First-principles data

At the DFT-HSE06 level, Mn₂CrGeS₆ (R3, No. 146) (+4.5% uniaxial strain along [0001], other dimensions held) shows a magnetic moment per atom of 1.03 μB per atom.
At the PBEsol+SOC level, SrBiFeTiO₆ (R3, No. 146) (remark: not the ground state) shows a magnetic moment per atom of 0.50 μB per atom.
According to DFT-r2SCAN, Co₅PdNi₂ (R3m, No. 160) (at 10 GPa) has a magnetic moment per atom of 1.35 μB per atom.
According to DFT-r2SCAN, Pt₁₀NiPd (P2/m, No. 10) has a magnetic moment per atom of 0.18 μB per atom.
At the vdW-DF-cx level, vanadium monosulfide (VS) (F-43m, No. 216) shows a magnetic moment per atom of 1.15 μB per atom.
At the DFT-PBEsol level, UIr₃B₂ (P6/mmm, No. 191) (+1.5% uniaxial strain along [0001], other dimensions held) shows a magnetic moment per atom of 0.31 μB per atom.
At the DFT-PBEsol level, MnPdP (P-62m, No. 189) (spins 120° order) shows a magnetic moment per atom of 0.00 μB per atom.
At the DFT-PBEsol level, MoCoFe₂ (P4/mmm, No. 123) shows a magnetic moment per atom of 0.24 μB per atom.